DFT results

[r2SCAN with semicore states] amorphous-phase InGaZnO₄, O atom (bonded to 1 In and 2 Ga at 1.82 to 2.16 Å), defect-free, quenched sample 7 (remark: such values missed their lab check; a learned potential made the glass): C_Q (e²qQ/h) of ¹⁷O = 5.18 MHz
[transition-state theory on ωB97M-V//r2SCAN+rVV10] non-crystalline SiO₂ with 4.1 surface OH groups per square nanometer, reaction [CHO2]* + Hf(NMe2)4 → NMe2* + [CHO2]Hf(NMe2)3 (Hf(NMe2)4 = tetrakis(dimethylamido)hafnium) at a full inhibitor layer of HCOOH (bound by HCOOH + OH* → CHO2* + H2O; 4.1 per nm²), less one molecule per cell,, 1.45 nm² cell, gas at 10 Pa (remark: not checked against measurements; a higher saddle may lie on the way; one patch of a glass that a learned potential made; the slab has a lower form; with estimated vibrations): log10 of the net turnover frequency in s⁻¹ at 150 °C, neglecting competing reactions = -2.5, log10 of the net turnover frequency in s⁻¹ at 250 °C, neglecting competing reactions = -3.1, log10 of the net turnover frequency in s⁻¹ at 350 °C, neglecting competing reactions = -3.4